First-principles data

## NbGaSrBaO6 (F-43m, #216), (110)-oriented surface, alternate slab termination
r2SCAN meta-GGA results
remark: may be polar
surface energy per unit area: 3.45 J m-2

## CoBO3 (R-3c, #167), (01-18)-oriented surface, without spin polarization
r2SCAN meta-GGA results
surface energy per unit area: 1.79 J m-2

## Al3ZnAs3S (Pmn2_1, #31), (100)-oriented surface
r2SCAN meta-GGA results
surface energy per unit area: 0.66 J m-2

## Pd2Ba3S (P6_3/mmc, #194), (10-14)-oriented surface
r2SCAN meta-GGA results
surface energy per unit area: 0.48 J m-2